Calculated properties

r2SCAN+U+rVV10 run on Cs3KCr2Br9 [P-3m1] finished: net magnetic moment μ = 0.47 μB per atom
r2SCAN+U run on Ba2Ta3WO12 [No. 166] finished: net magnetic moment μ = 0.00 μB per atom
r2SCAN+rVV10 run on CoVSe4 [No. 8] finished: L* = 72, colour parameter a* = -1, b* value = 4, C*_ab = 4
DFT-r2SCAN run on Ta2Te4O13 [No. 2] finished: volume per atom = 14.6 Å³ per atom